Simulation summary

r2SCAN+D3(BJ) gives GeSiN2O (space group No. 4) (-1% equibiaxial strain in (100)) a calculated min. direct gap of 4.358 eV.
rigid-ion Morse (force field) gives Ba2SrZr3O9 (barium strontium zirconium oxide) (space group No. 123) (remark: without LO-TO splitting) a highest-frequency Γ mode without LO–TO splitting of 880 1/cm.
optB88-vdW predicts that ReSTe (space group No. 164) has a mean density of states in a window of roughly ±0.2 eV centred on EF of 0.772 states/eV per atom.
PBEsol gives K3Re2OBr10 (space group I4/mmm) (-2% uniaxial strain along [001]) (remark: doubtful: the average over energy may be far from the value at the Fermi level itself, and can even change the other way) a mean density of states in a window of roughly ±0.4 eV centred on EF of 0.334 states/eV per atom and a spin polarization around the Fermi energy of -40.43 %.
GLLB-SC gives SnCSi2O8 (space group No. 5) (P = 2 GPa) a calculated min. direct gap of 5.586 eV.
PBE predicts that PtNiAl2 intermetallic (space group No. 31) (-3% strain applied along the [010] axis) has a mean density of states in a window of roughly ±0.2 eV centred on EF of 0.342 states/eV per atom, a strain energy of 4.952 meV/atom and a uniaxial stress σ (positive in tension) of -3.563 GPa.
PET-OMat-S (machine-learned potential) gives Ru3Ge (ruthenium germanide) (space group No. 221) a min. optical phonon freq. at Γ (imag. as negative) of -87.95 1/cm.
PET-OMat-S (machine-learned potential) gives AgCuSn2 intermetallic (space group No. 164) a min. optical phonon freq. at Γ (imag. as negative) of 77.55 1/cm.
PBE predicts that NiPd intermetallic (space group No. 221) (P = 1.5 GPa) has a volume per atom of 13.2 A^3/atom.
PBEsol predicts that Mn2AuAl (space group Pmmm) has a unit-cell parameter a of 2.802 Å, a unit-cell edge length b of 3.703 Å, a length of lattice vector c of 5.421 Å, a density ρ of 9.855 g cm⁻³, a mean nearest-neighbor separation of 2.635 Å and a smallest first-neighbour distance of gold of 2.711 Å.
PBEsol predicts that MgZnO2 (magnesium zinc oxide) (space group No. 8) (+0.75% equibiaxial strain in (001)) has a min. optical phonon freq. at Γ (imag. as negative) of 106.0 1/cm, an average ε∞ of 3.756 and a n_avg (long-wavelength limit, mean over directions) of 1.938.
PBE gives Pt7NiGe4Si4 (space group No. 6) a volume per atom of 15.8 A^3/atom.
r2SCAN predicts that Ba3HfTi2O9 (barium hafnium titanium oxide) (space group No. 123) (P = 3 GPa) has a calculated min. direct gap of 2.336 eV.
PBEsol gives MoWO6 (molybdenum tungsten oxide) (space group No. 38) (-0.8% equibiaxial strain in (001)) (remark: doubtful: the result may have an error that comes from the set-up or the analysis) an electron band mass of 0.43 m_0.
r2SCAN+rVV10 gives Ba3BPO3 (space group No. 194) a calculated min. direct gap of 1.944 eV.
MACE-MPA-0 (machine-learned potential) predicts that SrLaScO4 (strontium lanthanum scandium oxide) (space group No. 107) has a volume per atom of 14.8 A^3/atom.
r2SCAN predicts that Hf3TiO8 (hafnium titanium oxide) (space group No. 65) (keeping the Hf3ZrO8 lattice) has a mean nearest-neighbor separation of 2.165 Å and an average nearest-neighbor distance at the 8-coordinate Ti site of 2.156 Å.
WC gives NbMoCN (space group P3m1) a mean density of states in a window of roughly ±0.2 eV centred on EF of 0.310 states/eV per atom and an average Fermi velocity of 3.339 10⁵ m/s.
PBE predicts that Ge4SSeTe2 (space group No. 6) (shear strain of +3.38% between the [100] and [010] directions) (remark: doubtful: the gap is so narrow that the bands may be inverted) has a harmonic average of the effective mass of holes over crystal directions of 0.193 m_0.
PBE+D3(BJ) predicts that Al4TeSeS2 (space group No. 156) has a formation energy from the elements of -0.64 eV per atom.
PBEsol+D3(BJ) predicts that a 2D sheet of Bi3Se4 (bismuth selenide) has a workfunction of 4.57 eV.
LDA (VWN) predicts that NbWS3Se (space group P3m1) has a mean density of states in a window of roughly ±0.2 eV centred on EF of 0.460 states/eV per atom.
PBEsol gives CdAl2Se2Te2 (space group C2) (+3% biaxial strain in the (001) plane, other dimensions held) a mean nearest-neighbor separation of 2.537 Å, a smallest first-neighbour distance of aluminum of 2.432 Å and a distance from aluminum to the furthest atom in its first coordination sphere of 2.649 Å.
LDA (VWN) gives MnFe3 intermetallic (space group No. 123) (+3% equibiaxial strain in (100)) a calculated Eg of 0.00 eV.
PBE+D3(BJ) predicts that PtS2 (platinum sulfide) (space group No. 164) (-1.6% strain applied along the [1-100] axis) has a mean ε_trans of 0.739 %.
LDA predicts that Co4GeSi3 (space group No. 4) (under uniaxial strain of +1.5% in the [001] direction, other dimensions fixed) (remark: doubtful) has a mean density of states in a window of roughly ±0.4 eV centred on EF of 0.384 states/eV per atom.
LDA gives TiPt7Si5Ge3 (space group Pm) a formation energy from the elements of -0.60 eV per atom.
PBE gives Mg2ZnO3 (magnesium zinc oxide) (space group No. 187) (+1% equibiaxial strain in (0001)) a volume per atom of 11.6 A^3/atom.
PBEsol gives WMoP2I2 (space group No. 187) a calculated Eg of 0.00 eV.
HSE06@PBE predicts that SiC (space group No. 156) has a calculated min. direct gap of 3.918 eV. Experimentally, SiC (cubic, F-43m) has a smallest direct gap of 6.0 eV (300 K).
PBE+U predicts that ZnCd3O4 (zinc cadmium oxide) (space group No. 221) has a mean density of states in a window of roughly ±0.4 eV centred on EF of 0.048 states/eV per atom.
PBE predicts that Ti3Mn3Sn2 intermetallic (space group No. 187) (remark: doubtful) has a total magnetic moment per atom of 0.67 μB per atom.